Simulation summary

MS-PBEl run on Ge6Ir7Y4 (Im-3m, No. 229) finished: DOS within ~0.4 eV of EF = 0.372 states/eV per atom
r2SCAN+rVV10 run on RuPtAl2 (P4/mmm) finished: DOS within ~0.4 eV of EF = 0.164 states/eV per atom
LDA run on Zr2AlSi2 (Immm), (100) surface, 3.9 Å film finished: work function = 4.65 eV
PBEsol+D3(BJ) run on Mg2ZnO3 (P2/m) (remark: doubtful: it includes the strain energy of another functional's geometry) finished: heat of formation = -2.39 eV atom⁻¹
r2SCAN run on (110)-oriented strontium stannate surface (Cmcm, No. 63), 9.2-Å-thick slab finished: conduction band minimum below the vacuum level = 2.88 eV
HSE06 run on AlAs4BGa2 (Cm, No. 8) finished: theoretical max. energy gap near EF = 1.308 eV, theoretical electronic gap between occupied and empty levels = 1.308 eV
HSE03 run on Ta8Pt (Fmmm) finished: DOS within ~0.2 eV of EF = 0.731 states/eV per atom
r2SCAN+D3(BJ) run on NbS8TaW2 (P-6m2, No. 187), Sb incorporated on the S sublattice (site 2 of 4), sublattice concentration 1/24 finished: a-axis lattice constant = 3.256 Å, c-axis length = 24.73 Å, average of the 3 shortest interatomic distances from the doping site = 2.773 Å, relative variation of the volume per atom = 1.446 %
HSE06 run on (010)-oriented Hg2MgSe3 surface (Imm2, No. 44), 12.9-Å-thick slab finished: nearest-neighbor distance averaged over all atoms = 2.593 Å, film thickness (nucleus to nucleus) = 11.00 Å, separation of the closest pair of atoms = 2.565 Å
r2SCAN+rVV10 run on titanium trisulfide (P2_1/m, No. 11), In incorporated on the S sublattice (site 1 of 3), sublattice concentration 1/24 finished: avg. dopant–NN distance = 2.637 Å, relative variation of the volume per atom = 3.805 %
PBEsol run on Pb5S2SeSnTe3 (Pm, No. 6) finished: average volume per atom = 30.6 Å³ per atom
OFR2 run on Si6Ge5Sn (P-4m2), As substituting for Ge (site 3 of 3), 1 in 20 (remark: doubtful: it includes the strain energy of another functional's geometry) finished: substitutional energy = 0.40 eV
PET-OMat-S (machine-learned potential) run on IrRuSnTi (I-4m2, No. 119), neutral Ir antisite on the Ru site, 32-atom supercell, referenced to the pure elements finished: E_form = -0.13 eV
r2SCAN run on Cs2TeCl4Br2 (I4/mmm), neutral Cl vacancy, 36-atom cell finished: average outward relaxation of the first-neighbor shell around the defect = -0.260 Å, largest atomic shift in the host crystal = 0.260 Å
HSE06 run on As4Ga3In3Sb2 (Pm, No. 6), neutral vacant As site (site 3 of 4), supercell of 24 atoms finished: theoretical electronic gap between occupied and empty levels = 0.000 eV
HSE06 run on Ni7GaP2 (I4/mmm), (100) surface, 5.4 Å film finished: theoretical bandgap = 0.00 eV
MS1 run on (11-20)-oriented AuSiY surface (P-6m2, No. 187), 6.4-Å-thick slab (remark: doubtful: it includes the strain energy of another functional's geometry) finished: specific surface energy = 1.48 J/m2
rVV10 run on PbBi2Po4 (R-3m), sheet, 2 layers finished: IP = 4.95 eV
r2SCAN run on MnFe3Co (Cm), (010) surface, 3.9 Å film finished: total magnetic moment per atom = 2.91 μB per atom
PBEsol run on BaCuIrNi (R3m, No. 160) finished: wavenumber of the lowest-lying optical phonon at the Brillouin zone centre (negative if imaginary) = 49.25 cm^-1
HSE06 run on Ca2O7Ru2 (I4_1/amd, No. 141), F incorporated on the O sublattice (next to 2 Ru), sublattice concentration 1/28 (remark: doubtful: the cell isn't fully relaxed) finished: substitutional energy = -2.61 eV
N12 run on (10-10)-oriented CN2Nb3 surface (P-62m, No. 189), 13.3-Å-thick slab finished: work function = 3.56 eV
r2SCAN run on LiNbO3-type magnesium titanate, P incorporated on the Mg sublattice, sublattice concentration 1/8 finished: substitutional energy = 6.29 eV
HSE12s run on CuRb2S4V (Fddd, No. 70) finished: theoretical bandgap = 2.48 eV
r2SCAN run on GaMg3Y4 (P4/mmm, No. 123) finished: DOS within ~0.4 eV of EF = 0.827 states/eV per atom
r2SCAN run on (100)-oriented As2Pd8Sn surface (P-1, No. 2), 13.4-Å-thick slab finished: work function = 4.79 eV
PBEsol run on scheelite-type yttrium orthovanadate (I4_1/a, No. 88), Gd incorporated on the Y sublattice, sublattice concentration 1/4 finished: substitutional energy = 0.19 eV
r2SCAN run on indium arsenate (Cmcm, No. 63), neutral vacant O site (3-fold site), 36-atom supercell, referenced to the pure elements finished: E_form = 3.25 eV
r2SCAN run on KHgTlTe (F-43m), (110) surface, 11.3 Å film (remark: doubtful: the cells may differ in a second way, such as a distortion that only some of them made, so their differences needn't come from the stated change) finished: IP = 3.97 eV
HSE06 run on (100)-oriented AlCu2InTe4 surface (I-4, No. 82), 9.1-Å-thick slab finished: conduction band minimum below the vacuum level = 3.53 eV
PBEsol run on YInV2O8 (I-4m2) finished: harmonic mean of the directional hole effective masses = 3.745 m0
PBEsol run on O3SrTc, slab model of the (110) surface, thickness t ≈ 10 Å (ordered-cell indices), S substitution at the outermost O sites finished: conduction band minimum below the vacuum level = 4.05 eV